Simulation summary

Formula & Symmetry & Case & lab value & Functional & Remark & Result \\
\hline
6R-TaSe$_2$ & - & Bi$_{Se}$ center (site 1 of 4), 1 out of 16 & - & rVV10 & - & substitution energy 1.67 eV \\
BaPdCuGa$_2$(110) & P4/nmm, tetragonal & film thickness 8.7 Å & - & DFT-LDA & doubtful: it includes the strain energy of another functional's geometry & surface energy 1.09 J/m2 \\
Hf$_2$VN$_3$ & P$\bar{3}$m1, trigonal & neutral Va$_{N}$ center (next to 6 Hf), 24-atom supercell, referenced to the pure elements & - & MACE-MPA-0 (machine-learned potential) & - & formation energy 3.33 eV \\
Lu4Te2SeS & P2/m & - & - & PET-OMAD-S (machine-learned potential) & - & formation energy -1.41 eV/atom \\
Sr$_2$HgAsSb(010) & Cmc2$_1$, orthorhombic & film thickness 16.7 Å & - & HSE & - & calculated band gap 0.70 eV \\
Zr4PtGa & I422 & Hf substituting for Zr, 1 in 16 & - & GGA-PBEsol & - & substitution energy 0.08 eV \\
Zr5Mo & P4/mmm & Ta substituting for Zr (next to 4 Mo and 9 Zr), 1 in 20 & - & DFT-LDA & - & density of states within about 0.4 eV of the Fermi level 1.479 states/eV per atom \\
HfTi$_4$C$_2$N$_3$ & C2/m, monoclinic & - & - & HSE & - & density of states within about 0.4 eV of the Fermi level 0.256 states/eV per atom \\
TiPd2 & I4/mmm & - & - & r²SCAN & - & density of states within about 0.4 eV of the Fermi level 0.590 states/eV per atom \\
uranium iron silicide (UFe5Si3) & P4/mmm & - & - & GGA-PBEsol & doubtful & density of states within about 0.4 eV of the Fermi level 1.062 states/eV per atom; spin polarisation near the Fermi level -30.53 %; largest spin moment on one atom 2.305 μB \\
Ca$_2$CoC$_2$N$_2$ & Ibam, orthorhombic & Al$_{Co}$ center, 1 out of 4 & - & GGA-PBEsol & - & density of states within about 0.4 eV of the Fermi level 0.270 states/eV per atom \\
Ti$_4$Nb$_4$Ir(100) & I4/mmm, tetragonal & film thickness 9.6 Å & - & HSE & - & calculated band gap 0.00 eV \\
Co2Cu5 & I4/mmm & (110) surface, 8.8 Å film & - & r2SCAN+rVV10 & - & magnetic moment 0.53 μB/atom \\
ordered Ga$_{0.5}$Al$_{0.5}$BAs$_2$ & Amm2, orthorhombic & Si$_{Al}$ center, 1 out of 4 & - & r²SCAN & - & lattice constant a 3.690 Å; lattice constant b 7.318 Å; lattice constant c 10.64 Å; mean distance from the doped site to its 4 nearest neighbours 2.353 Å; change in volume per atom -0.468 % \\
CrMnAl & I4mm, tetragonal & Nb$_{Cr}$ center, 1 out of 9 & - & HSE03 & - & density of states within about 0.4 eV of the Fermi level 0.463 states/eV per atom \\
In$_8$Sn$_3$(100) & C2/m, monoclinic & film thickness 5.1 Å & - & r²SCAN & - & mean distance to the nearest neighbour 3.115 Å; distance between the film's outermost nuclei 4.037 Å; shortest distance between two atoms 3.062 Å \\
PbSn2S2Se & Cmc21 & (110) surface, 17.0 Å film & - & HISS & doubtful: the cells may differ in a second way, such as a distortion that only some of them made, so their differences needn't come from the stated change & calculated smallest direct gap 1.834 eV \\
CrSeBr & Pmmn, orthorhombic & - & - & r2SCAN+rVV10 & - & bulk modulus 31 GPa \\
tetragonal Fr2LiYAt6 & I4/mmm & Br substituting for At, substitution level 1/18 & - & HSE & doubtful & substitution energy -0.48 eV \\
CoTi$_2$Si$_2$ & P4/mbm, tetragonal & neutral Vac$_{Ti}$ center, 30-site supercell & - & r2SCAN+rVV10 & - & density of states within about 0.4 eV of the Fermi level 0.528 states/eV per atom \\
Ir$_4$Pd$_5$ & I4/mmm, tetragonal & - & - & r²SCAN & - & volume 14.5 Å³/atom \\
LaPdGa$_2$Si & C2, monoclinic & - & - & r²SCAN & - & density of states within about 0.4 eV of the Fermi level 0.263 states/eV per atom \\
La2GaAl2Ge & P-6m2 & - & - & PET-OMAD-S (machine-learned potential) & - & lowest optical phonon at the zone centre (negative if imaginary) -30.71 cm⁻¹ \\
BaMoO$_4$(001) & P2$_1$/m, monoclinic & film thickness 14.9 Å & - & HLE16 & - & ionization potential 7.08 eV \\
Ta$_4$CuGa & P4/mcc, tetragonal & neutral O$_{i}$ center, 24-atom supercell, referenced to the pure elements & - & HSE & doubtful: it includes the strain energy of another functional's geometry & formation energy -2.77 eV \\
PbCd4Te5 & Imm2 & (100) surface, 4.6 Å film & - & HSE12 & - & calculated smallest direct gap 2.991 eV \\
ZnRe$_2$O$_8$ & P$\bar{3}$m1, trigonal & freestanding sheet, 2-layer & - & rev-vdW-DF2 & - & electron affinity 5.12 eV \\
Ge$_2$Si$_3$C$_3$ & Amm2, orthorhombic & neutral Vac$_{C}$ center (site 1 of 2), 32-atom supercell, referenced to the pure elements & - & r²SCAN & doubtful: it includes the strain energy of another functional's geometry & formation energy -1.42 eV \\
LiSr$_2$CuO$_4$ & P4/mmm, tetragonal & K$_{Li}$ center, 1 out of 4 & - & MGGAC & doubtful & calculated widest gap near the Fermi level 0.613 eV \\
Cu2GeS3 & Imm2 & Au substituting for Ge, 1 in 5 & - & HSE & doubtful: it includes the strain energy of another functional's geometry & substitution energy 2.56 eV \\
AsO2 & - & P substituting for O (site 1 of 3) in a sheet, 1 in 16 & - & r²SCAN & - & net spin moment of the cell 1 μB; largest spin moment on one atom 0.379 μB \\
Nb2C & Pnma & (010) surface, 7.7 Å film & bulk NbC0.5 (alloy, orthorhombic): band gap = 0 eV (a metal, no gap) & HSE & - & calculated band gap 0.00 eV \\